First-principles data

| Compound | Space group | Case | Theory | Remark | Result |
|---|---|---|---|---|---|
| alpha-quartz SiO2 | P3221 | Mg on Si's site next to P on Si's site, charge 0, spin 1/2, about C1 symmetry, nucleus: O with 1 Si at 1.65 Å and 1 Mg at 1.99 Å, with the most spin | r2SCAN on HSE06 geometries | HSE06, which gave the structure, may spread the hole too far | e²qQ/h for ¹⁷O -9.91 MHz; atomic spin population (Voronoi partitioning) 0.626 electrons |
| monoclinic HfO2 | P2_1/c, No. 14 | Vac_O–Si_Hf, charge -1, spin 1/2, on the O site with 3 Hf at a mean 2.08 Å, about C1 symmetry, nucleus: O with 1 Si at 1.74 Å and 2 Hf at 2.09 to 2.13 Å, 1.74 Å from the atom with the most spin | DFT-HSE06 | the sign means little, as η is near 1 | e²qQ/h for ¹⁷O -2.62 MHz; η_EFG 0.92 |